Computed values

Q: What does DFT-PBEsol give for rock-salt YN?
A: The ΔE$_f$ is -1.9 eV atom⁻¹.
As measured, it has a formation enthalpy of -299.2 kJ/mol (cubic, 298 K).

Task: estimate the TASK result for ordered SnPbSe$_{1.5}$Te$_{0.5}$ (P4/mmm).
Answer: calculated band-gap energy 0.0 eV

Task: estimate the PET-OMat-S (machine-learned potential) result for FeSi-type CoSi.
Answer: ΔE$_f$ -0.6 eV atom⁻¹
Measurements on it find a formation enthalpy of -100.4 kJ/mol (298 K).

Q: What does DFT-PBEsol give for In3GaP4 (P-43m) (-3% uniaxial strain along [111], other dimensions held)?
A: The mean nearest-neighbour distance is 2.411 Å, the shortest center-to-vertex distance in the Ga coordination polyhedron is 2.344 Å and the distance from Ga to its farthest first-shell neighbor is 2.367 Å.

Q: What does CHGNet 0.3.0 (machine-learned potential) give for Nb3WO8 (Cmmm) (-0.75% biaxial strain in the (100) plane) (remark: doubtful: it relaxed to a cell whose proportions differ from the given one's by over 8%)?
A: The V/N is 12 Å^3/atom.

Task: estimate the DFT-PBE result for ordered Ba$_{0.5}$Ca$_{0.5}$ZrO$_3$ (Amm2).
Answer: V/N 15 Å^3/atom

Task: estimate the PET-OMat-S (machine-learned potential) result for SiNbAlC (P$\bar{3}$m1).
Answer: bulk modulus 132 GPa

Q: What does AM05 give for CdZrO$_3$ (R3c) (+1% biaxial strain in the (10-10) plane)?
A: The reciprocal of the direction-averaged inverse hole effective mass is 2.144 m_e, the E(ε) − E(0) is 1.971 meV atom⁻¹ and the average in-plane normal stress (+ tensile, − compressive) is 2.377 GPa.